hydroxylated α-Al2O3(0001) surface with 15.3 bridging OH groups per nm², Cl atom (in Cl5Si2; bonded to Si; accepting an H bond from O; Cl-Si 2.19 Å; one of 3 alike) of the adsorbed product of the step O-H* + Si2Cl6 → O-Si(SiCl3)Cl2* + HCl (SiCl3 = trichlorosilyl), θ = 0.73 nm⁻²; r2SCAN on r2SCAN+rVV10 geometries (remark: the product may have lower forms); Bader atomic charge q(Cl) in the electronic ground state: -0.75 e; atoms-in-molecules (AIM) charge on Cl with the core vacancy present and its charge counted: -0.01 e; extra electrons in the adsorbate's Bader volumes with the core hole relative to the ground state (overestimate of charge transfer): 0.15; max–min spread in initial-state Cl 2p3/2 chemical shifts among like atoms: 0.50 eV
a-SiO2 (4.1 OH/nm²), Cl atom (in BCl2; bonded to B; one of 2 alike) of the adsorbed product of the step O-H* + BCl3 → O-BCl2* + HCl, θ = 0.69 nm⁻²; r2SCAN on r2SCAN+rVV10 geometries (remark: one small patch, and a learned potential made the glass; the surface is metastable, as it has a lower form; the product may have lower forms); Bader atomic charge q(Cl) in the electronic ground state: -0.69 e; atoms-in-molecules (AIM) charge on Cl with the core vacancy present and its charge counted: 0.09 e; extra electrons in the adsorbate's Bader volumes with the core hole relative to the ground state (overestimate of charge transfer): 0.12; max–min spread in initial-state Cl 2p3/2 chemical shifts among like atoms: 0.33 eV
Si(100)-(2×1), with one NH2 and one H on each dimer, and every NH2 on the same side of the row, Cl atom (bonded to Si; accepting an H bond from N) of intact adsorbed SiHCl3, coverage 0.85 per nm²; r2SCAN on r2SCAN+rVV10 geometries; Bader atomic charge q(Cl) in the electronic ground state: -0.76 e; atoms-in-molecules (AIM) charge on Cl with the core vacancy present and its charge counted: 0.01 e; extra electrons in the adsorbate's Bader volumes with the core hole relative to the ground state (overestimate of charge transfer): 0.13
Ru(0001), with a quarter layer of O in hcp hollows (2×2), Cl atom (bonded to 3 Ru of the surface; one of 2 alike) of reacted PCl3 (split into ClP (on O and Ru) and 2 × Cl (on Ru)), coverage 0.99 per nm²; r2SCAN on r2SCAN+rVV10 geometries (remark: other products may be lower); Bader atomic charge q(Cl) in the electronic ground state: -0.41 e; atoms-in-molecules (AIM) charge on Cl with the core vacancy present and its charge counted: 0.01 e; extra electrons in the adsorbate's Bader volumes with the core hole relative to the ground state (overestimate of charge transfer): 0.64; max–min spread in initial-state Cl 2p3/2 chemical shifts among like atoms: 0.07 eV
aminated monoclinic HfO2(001) with 3.8 × 10¹⁴ cm⁻² bridging NH2 and 3.8 × 10¹⁴ cm⁻² bridging OH, Cl atom (in ClMoO2; bonded to Mo; accepting an H bond from N) of the adsorbed product of the step N-H* + MoO2Cl2 → N-MoO2Cl* + HCl, θ = 0.95 nm⁻²; r2SCAN on r2SCAN+rVV10 geometries (remark: the surface is metastable, as it has a lower form; the product may have lower forms); Bader atomic charge q(Cl) in the electronic ground state: -0.57 e; atoms-in-molecules (AIM) charge on Cl with the core vacancy present and its charge counted: 0.07 e; extra electrons in the adsorbate's Bader volumes with the core hole relative to the ground state (overestimate of charge transfer): 0.28
bare TiN(100), Cl atom (in Cl3Si; bonded to Si) of reacted SiCl4 (split into Cl3Si (on Ti) and Cl (on Ti)), coverage 0.86 per nm²; r2SCAN on r2SCAN+rVV10 geometries (remark: other products may be lower; a charge-transfer final state, so the main line may lie higher); atoms-in-molecules (AIM) charge on Cl with the core vacancy present and its charge counted: -0.06 e; extra electrons in the adsorbate's Bader volumes with the core hole relative to the ground state (overestimate of charge transfer): 0.54
clean Cu(111), Cl atom (bonded to Ta, and to Cu of the surface; one of 4 alike) of intact adsorbed TaCl5, θ = 1.14 nm⁻²; r2SCAN on r2SCAN+rVV10 geometries; Bader atomic charge q(Cl) in the electronic ground state: -0.57 e; atoms-in-molecules (AIM) charge on Cl with the core vacancy present and its charge counted: -0.03 e; extra electrons in the adsorbate's Bader volumes with the core hole relative to the ground state (overestimate of charge transfer): 0.70; max–min spread in initial-state Cl 2p3/2 chemical shifts among like atoms: 0.21 eV